| Formula | Case | Functional | Remark | Result |
|---|---|---|---|---|
| P42/nmc-phase Hf₀.₅Zr₀.₅O₂ whose cation sites are 3.12% Sc and whose anion sites are 1.56% F | zero stress, one Zr₁₆Hf₁₅ScO₆₃F special quasirandom structure (SQS) | r2SCAN+rVV10 | - | effective coordination of O atoms 3.3; d_mean(O), bond length 2.146 Å; effective coordination of F atoms 2.9; d_mean(F), bond length 2.217 Å |
| antipolar orthorhombic (Pbca) ZrO2 with Mg on 6.25% of the cation sites and W on 6.25% of the cation sites | stress-free, one quasi-random Zr28Mg2W2O64 cell | r2SCAN+rVV10 | - | effective coordination of O atoms 3.3; d_mean(O), bond length 2.125 Å |
| Hf₀.₂₅Zr₀.₇₅O₂:Ba (Pca2₁, 3.12% cation-site substitution, 1.56% of O sites vacant for charge balance) | zero stress, one Zr₂₄Hf₇BaO₆₃ special quasirandom structure (SQS) | r2SCAN+rVV10 | - | effective coordination of O atoms 3.3; d_mean(O), bond length 2.140 Å |
| Ti:Hf₀.₅Zr₀.₅O₂ in the antipolar Pbca phase, 12.5 cation% Ti | epitaxially strained to the (001) plane of the polar phase at 0% biaxial strain, in its own lowest-energy orientation, single Hf₁₄Zr₁₄Ti₄O₆₄ SQS | r2SCAN+rVV10 | - | effective coordination of O atoms 3.4; d_mean(O), bond length 2.119 Å |
| zinc blende ZnO with Li on 8.33% of the cation sites and Sc on 8.33% of the cation sites | stress-free, one quasi-random Zn40Li4Sc4O48 cell | r2SCAN+rVV10 | - | effective coordination of O atoms 4.0; d_mean(O), bond length 1.968 Å |
| polar orthorhombic (Pca21) Hf0.5Zr0.5O2 with La on 12.5% of the cation sites and compensating vacancies on 3.12% of the O sites | clamped to the polar phase's (001) plane at +2% biaxial strain, in its own lowest orientation, one quasi-random Hf14Zr14La4O62 cell | r2SCAN+rVV10 | the best-oriented polar phase is strongly distorted | effective coordination of O atoms 3.1; d_mean(O), bond length 2.150 Å |
| monoclinic (P21/c) HfO2 with Al on 6.25% of the cation sites and W on 3.12% of the cation sites | stress-free, one quasi-random Hf29Al2WO64 cell | r2SCAN+rVV10 | - | effective coordination of O atoms 3.3; d_mean(O), bond length 2.102 Å |
| Hf₀.₅Zr₀.₅O₂:Be (Pca2₁, 3.12% cation-site substitution, 1.56% of O sites vacant for charge balance) | epitaxially strained to the (001) plane of the polar phase at +2% biaxial strain, in its own lowest-energy orientation, single Zr₁₆Hf₁₅BeO₆₃ SQS | r2SCAN+rVV10 | - | effective coordination of O atoms 3.2; d_mean(O), bond length 2.112 Å |
| tetragonal P42/nmc HfO₂ with Al and Mo substituting 12.5% and 6.25% of the cations, respectively | zero stress, one Hf₂₆Al₄Mo₂O₆₄ special quasirandom structure (SQS) | r2SCAN+rVV10 | the tetragonal cell is distorted, and is tetragonal only on average | effective coordination of O atoms 2.9; d_mean(O), bond length 2.053 Å |
| cation-codoped polar orthorhombic HfO₂ containing Y (6.25% of cation sites) and Nb (6.25% of cation sites) | epitaxially strained to the (001) plane of the polar phase at 0% biaxial strain, in its own lowest-energy orientation, single Hf₂₈Y₂Nb₂O₆₄ SQS | r2SCAN+rVV10 | - | effective coordination of O atoms 3.4; d_mean(O), bond length 2.128 Å |
| Y-Mo co-doped m-ZrO₂ (P21/c), 6.25 cat% Y and 3.12 cat% Mo | zero stress, one Zr₂₉Y₂MoO₆₄ special quasirandom structure (SQS) | r2SCAN+rVV10 | - | effective coordination of O atoms 3.4; d_mean(O), bond length 2.137 Å |
| ZnO in the flat-layer P6_3/mmc-type hexagonal structure (planarity imposed), with Na on 16.7% and In on 16.7% of cation sites | zero stress, one Zn₃₂Na₈In₈O₄₈ special quasirandom structure (SQS) | r2SCAN+rVV10 | - | effective coordination of O atoms 4.3; d_mean(O), bond length 2.072 Å |